Calculated properties

| Formula | Space group | Case | Theory | Remark | Result |
|---|---|---|---|---|---|
| low-density amorphous InGaZnO4 (mass density 5.24 g/cm³) containing an O_i defect | - | at a site where it rests at charge 0 as a peroxide ion, with O bonded to Zn at 2.11 Å, In at 2.21 Å, and O bonded to Ga at 1.90 Å, In at 2.25 Å, Fermi level at the conduction band minimum, against ½O2 | r2SCAN | a learned potential made the glass; not checked against measurements, and a related check on crystals missed; a single hole may be bound too weakly; one site in one model | formation energy (charge -1) -0.04 eV |
| α-cristobalite SiO2(101) with 4.9 single silanols per nm² | - | C atom (in C6H20HfLaN3O2; bonded to 3 H and N; one of 5 alike) of the adsorbed product of the step La-O-H* + Hf(NMe2)4 → La-O-Hf(NMe2)3* + HNMe2 (earlier: LaCp3 binds at O-H and loses Cp as CpH, then H2O replaces the grafted group's Cp with OH, releasing CpH (twice)), coverage 0.61 per nm² | PBEsol ΔSCF on r²SCAN+rVV10 geometries | its lab check passed, but had no case like this; the product may have lower forms | core-level C 1s binding energy (from the vacuum level of the adsorbate-free surface, calibrated to one measured line) 291.05 eV |
| RuAl(100) surface reaction AlH(N(CH3)3) → AlH + N(CH3)3 (Al termination, all species adsorbed) | - | - | r²SCAN+rVV10//rev-vdW-DF2 | this method puts whole depositions too far uphill | reaction energy (each species adsorbed separately) -0.23 eV |
| antiparallel bilayer of HfS2 on GaS midway between AbbA BaC and AbbA CbA stacking | - | bottom-up stacking notation, uppercase anions, strained into a commensurate 1×1 cell | rev-vdW-DF2 | not checked against measurements | electrostatic potential step (vacuum above minus below) -40.8 mV |
| the 180° domain wall on (100) in polar orthorhombic (Pca21) ZrO2 | - | with the tetragonal pattern reversed and the polar layers in register, strained across the polar axis by -1.5% along a and 0% along b | HSE06 on r²SCAN+rVV10 geometries | not checked against measurements | wall energy 256.6 mJ/m²; barrier for the whole wall to move one step (with oxygen crossing the cation plane) 27.4 mJ/m² |
| clean ruthenium (0001) surface | - | ordered monolayer of the sulfonic acid C8H18O3S (R-SO3H → RSO3* + ½ H2, R = octyl), Γ = 4.54 molecules nm⁻², 2/cell | rev-vdW-DF2 | this kind of calculation missed its lab check; such tilts were far too large | mean tilt of the tails from the surface normal 37 degrees |
| non-crystalline In–Ga–Zn oxide with [In]:[Ga]:[Zn] = 2:2:1 | - | Ga atom (bonded to 4 O at 1.80 to 1.88 Å), pristine, quenched model 8 | HSE06 on r²SCAN geometries | such values missed their lab check; a learned potential made the glass | quadrupole coupling C_Q of ⁷¹Ga -17.1 MHz |
| P-for-Ru substitution at the CSL interface of RuAl(110) and 3C-SiC(111) (Si-terminated) | - | one solute per 1.64 nm² of interface, lattice-matched at 13:20 surface cells with a 16.1° twist, mismatch strain of 0.8% and -1.3% taken up by SiC | RPBE | not checked against measurements; an idealized interface, with no sites tried inside the SiC | segregation energy from a substitutional site in bulk RuAl (negative if bound) (most stable site) -0.95 eV |
| Br-covered Cu(111) (4.6 Br atoms per nm² on the terrace) | - | etch step *CuBr + *Br → CuBr2(g) (the Cu is an adatom, and takes Br from the terrace), A = 0.88 nm² per surface cell | r²SCAN+rVV10 | not checked against measurements | reaction energy (to the adsorbed products, before desorption) -0.36 eV; reaction energy (to the adsorbed product in its lowest form found) -0.53 eV |
| Ga-As bond-breaking step in wet etching of GaAs (modeled by the Ga(OH)2(H2O)-AsH2 cluster) by liquid water | - | 1 further explicit water, in pure water, hydrolysis | r²SCAN-D4/SMD//B3LYP-D4 | this method missed its lab check; the change with temperature is unreliable; the metal has fewer neighbors than in many solids, so may react far more easily than its film; the metal may hold too few waters; ωB97M-V's barriers on metals are below measured ones | log10 of the Eyring rate per bond in s⁻¹ (80 °C, in pure water) 2.7; log10 of the Eyring rate per bond in s⁻¹ (160 °C, in pure water) 3.2 |
| m-HfO2 | - | Cu_i diffusion, path: the lowest for long-range travel, charge +2 | r2SCAN | a rival form or path lies close; the supercell may bias an open shell's anisotropy; it may have changed its form; not checked against measurements | migration barrier at +2% biaxial strain in the (001) plane 3.036 eV |
| (001) CuCl2 surface | - | reaction Cu* + 2 Cl* + 2 HI(g) → Cu vacancy + CuI2(g) + 2 HCl(g) at a top Cu atom (originally bonded to 4 Cl), A = 1.67 nm² per surface cell | RPBE//r²SCAN+rVV10 | r2SCAN+rVV10 missed its lab check on which materials etch; a lower magnetic state may exist; its electronic state is in doubt | overall reaction energy per atom removed 0.39 eV |
| solid Ti(C10H21N3)(C5H5)2 (C10H21N3 has SMILES CC(C)N=C([N-]C(C)C)[N-]C(C)C) | - | molecular crystal, space group P21/c, 4 formula units per primitive cell | rev-vdW-DF2 | this method missed its lab check on differences between like compounds; the crystal's bond lengths may be wrong, to judge by measurements; this functional's sublimation energies depend on the pseudopotentials | static sublimation energy (no vibrations) 128.5 kJ/mol; sublimation enthalpy at 298 K (estimated as the static energy minus 2RT) 123.6 kJ/mol; energy to separate the crystal into unrelaxed molecules 131.5 kJ/mol; energy change of a free molecule on relaxing from its shape in the crystal -3.0 kJ/mol |
| Sb occupying Si sites at the coincidence-lattice interface of B20-structured CoSi(001) against Ti-terminated TiN(111) | - | one solute per 1.15 nm² of interface, lattice-matched at 6:15 surface cells with a 0° twist, mismatch strain of 1.5% and -2.4% taken up by TiN | r2SCAN | not checked against measurements; an idealized interface, with no sites tried inside the TiN; the host has moments that may be an artifact; the interface was relaxed in a higher electronic state | segregation energy from a substitutional site in bulk CoSi (negative if bound) (most stable site) -1.40 eV |
| AlN | P63mc, hexagonal | interstitial He atom at the (11-20) PSF, shift vector 1/2[1-101], supercell charge 0 | r2SCAN | - | Bader charge of He (on the lowest site in the fault) -0.07 e; distance from He to its nearest atom (on the lowest site in the fault) 2.198 Å; Bader charge of He (far from the fault) -0.11 e; distance from He to its nearest atom (far from the fault) 1.994 Å; relaxation volume (far from the fault) 3.2 Å³ |
| bare Mo(110) surface | - | surface Mo atom (bonded to H and 10 Mo, and to 2 C and Mo of the adsorbate; 0.1 Å above the adsorbate-free surface's top heavy atom) beside reacted Mo(C6H6)2 (split into C12H11Mo (on Mo) and H (on Mo)), 0.89 nm⁻² coverage | r²SCAN on r²SCAN+rVV10 geometries | other products may be lower | Bader charge of Mo (ground state) 0.28 e; Bader charge of Mo (with the core hole, counting its charge) -0.17 e |
| reaction MoO(OH)* + H* → MoO* + H2O* on Mo/Si-terminated tetragonal MoSi2(110) | - | - | optB88-vdW//rev-vdW-DF2 | the same calculation in rev-vdW-DF2 missed its lab check; the saddle is only one stage's, and another may be higher; DFT didn't follow the whole path | activation barrier from the separately adsorbed reactants 1.94 eV |
| a Si vacancy near the interface of Si4O5N2 on Si(001) | - | 1.8 Å into the Si from interface 2, at a site bonded to 4 Si, Fermi level at the VBM of Si, against Si | r2SCAN | one site in one model; not checked against measurements | formation energy (charge +2) 3.87 eV |
| Mo(NH)(PF3)4/β-Mo2N(001) (mixed Mo/N termination) | - | - | rev-vdW-DF2 | this method missed its lab check; some starts fell apart, so it may be short-lived | formation energy (against Mo(s), HF(g), PH3(g), NH3(g) and H2(g)) -9.90 eV |
| otherwise H-covered Si(001)-2×1 | - | reaction SiH3* + H* → SiH2* + H2(g) (elimination from an adsorbed fragment; the group's H leaves with the other site's H, and its Si atom bonds to that site) at neighbouring atoms of two dimers in one row (Si-SiH3 and Si-H), 2.36 nm² cell | RPBE//r²SCAN+rVV10 | not checked against measurements | reaction energy (to the separated products) 1.06 eV; reaction energy (to the adsorbed products, before desorption) 1.11 eV; desorption energy of the gaseous product -0.05 eV |
| bare W(110) surface | - | C atom (in C8H10O2Ru; bonded to O and Ru, and to 3 W of the surface) of the adsorbed product of the step Ru(dmbd)(CO)3 → Ru(dmbd)(CO)2* + CO* (dmbd = 2,3-dimethylbutadiene), 0.88 nm⁻² coverage | RPBE ΔSCF on r²SCAN+rVV10 geometries | not checked against measurements; the product may have lower forms | core-level C 1s binding-energy shift (relative to C bonded to O and Ru in gaseous Ru(dmbd)(CO)3, after adding the adsorbate-free surface's work function) -3.42 eV |
| isolated system of one neutral potassium atom and one neutral tantalum atom | - | collision: head-on, energy: CM frame, electronic state: lowest found | scalar-relativistic PBE0 | not checked against measurements; lacks spin-orbit coupling, which matters here | distance of closest approach (at 1 eV) 2.254 Å; distance of closest approach (at 3 eV) 1.976 Å; distance of closest approach (at 10 eV) 1.662 Å; distance of closest approach (at 30 eV) 1.385 Å; distance of closest approach (at 100 eV) 1.087 Å |
| AlAs | - | Se replacing As, defects of charge +1 at 1 × 10²⁰ cm⁻³, no scattering by free electrons or holes | PBEsol (partly with r²SCAN force constants) + T-matrix and Boltzmann transport | the same calculation in r2SCAN missed its lab check on dopants that give free carriers; the defect's scattering is probably a little low; the change in the bonds probably reaches beyond the atoms calculated | lattice thermal conductivity at 300 K (free paths limited by boundaries to 20 nm) 7.70 W/(m K); lattice thermal conductivity at 300 K (free paths limited by boundaries to 100 nm) 19.9 W/(m K); lattice thermal conductivity at 300 K (free paths limited by boundaries to 1000 nm) 43.5 W/(m K) |
| gas-phase dissociative ionization e⁻ + BCl2(NEtMe) → BCl2⁺ + NEtMe + 2 e⁻ | - | - | CCSD(T)//ωB97X-D3(BJ) | not checked against measurements | thermochemical threshold energy at 0 K 12.73 eV |
| isolated system of one neutral nickel atom and one neutral cesium atom | - | zero of energy at infinitely separated atoms, lowest electronic state obtained | scalar-relativistic r²SCAN | not checked against measurements | interaction energy (0.3 Å apart) 9306.1 eV; interaction energy (0.35 Å apart) 6250.6 eV; interaction energy (0.4 Å apart) 4389.5 eV; interaction energy (0.45 Å apart) 3106.4 eV; interaction energy (0.5 Å apart) 2214.7 eV; interaction energy (0.6 Å apart) 1207.4 eV |
| monoclinic (P21/c) HfO2 with Al on 12.5% of the cation sites and compensating vacancies on 3.12% of the O sites, with the dopants clustered on neighbouring sites | - | fully relaxed Hf28Al4O62 supercell | r²SCAN+rVV10 | - | mean Bader charge of Al 2.59 e; mean Bader charge of Hf 2.72 e; mean Bader charge of O -1.39 e |
| (10-14) CoCl2 surface | - | reaction Co(PEt3)* + 2 Cl* → Co vacancy + CoCl2(PEt3)(g) at a top Co atom (originally bonded to 5 Cl), A = 1.49 nm² per surface cell | r²SCAN+rVV10 | not checked against measurements; another spin state is close in energy | desorption energy of the etch product 2.82 eV |
| a-Al2O3 on a-InGaZn4O7 | - | In atom (bonded to 6 O at 2.09 to 2.48 Å; 3.6 Å into the amorphous InGaZn4O7 from the interface) in a stack | HSE06 ΔSCF | atoms' shifts narrowly missed their lab check; one small model of the interface | core-level In 3d binding-energy shift (relative to the mean line inside the amorphous InGaZn4O7) 0.05 eV |
| gas-phase ion-pair formation e⁻ + BMe2(NEtMe) → BMe(NEtMe)⁺ + CH3⁻ + e⁻ | - | - | CCSD(T)//ωB97X-D3(BJ) | not checked against measurements | thermochemical threshold energy at 0 K 9.84 eV |
| atomic Br adsorbed on Si-terminated ZrSi2(021) (axes c < a < b) | - | - | detailed balance with unit sticking on r²SCAN+rVV10//rev-vdW-DF2 | the same calculation in rev-vdW-DF2 missed its lab check on binding energies | log10 of the desorption rate constant in s⁻¹ (200 °C) -23.7; log10 of the desorption rate constant in s⁻¹ (300 °C) -17.1; log10 of the desorption rate constant in s⁻¹ (400 °C) -12.5 |
| HfZrO4 | Pc, monoclinic | interstitial H, polar orthorhombic phase, Hf and Zr in alternate (001) planes, charge 0, spin 1/2, about C1 symmetry, nucleus: Zr with 7 O at 2.03 to 2.29 Å, 3.55 Å from the atom with the most spin | HSE06 | this charge is never the stable one | net spin on the atom (in its Voronoi cell) 0.008 electrons; net s spin on the atom (in its PAW sphere) 0.003 electrons; net d spin on the atom (in its PAW sphere) 0.006 electrons |
| isolated system of one neutral cobalt atom and one neutral selenium atom | - | collision: head-on, energy: CM frame, electronic state: lowest found | scalar-relativistic Hartree-Fock | not checked against measurements | distance of closest approach (at 1000 eV) 0.564 Å; distance of closest approach (at 3000 eV) 0.3927 Å |